1. orthorhombic WI2Cl2 [Cmmm, no. 65]: r2SCAN formation energy from the elements -0.5 eV atom⁻¹
2. monoclinic LiLaP2 [P21/m, no. 11]: r2SCAN formation energy from the elements -1.2 eV atom⁻¹
3. monoclinic manganese(I) chloride (MnCl) [C2/m, no. 12]: r2SCAN formation energy from the elements -1.0 eV atom⁻¹
4. tetragonal MgCuBe [P4122, no. 91]: r2SCAN formation energy from the elements -0.1 eV atom⁻¹
5. PbCl2-type europous chloride: PBE formation energy from the elements -2.4 eV atom⁻¹ [expt.: formation enthalpy -824 kJ/mol, or -2.85 eV/atom (298 K)]
6. orthorhombic As3PS3 [Pnma, no. 62]: r2SCAN+D4 formation energy from the elements -0.2 eV atom⁻¹
7. monoclinic Na2ZnSiS4 [Pc, no. 7]: HSEsol formation energy from the elements -1.1 eV atom⁻¹
8. cubic LuPb3 [Pm-3m, no. 221]: r2SCAN formation energy from the elements -0.2 eV atom⁻¹